| crystal | symmetry | theory | calculated smallest direct gap [eV] | expt. |
|---|---|---|---|---|
| wurtzite GaAs | P63mc | GW (G0W0@LDA) | 0.959 | GaAs (ZnS type, F-43m): band gap = 1.35 eV (298 K) |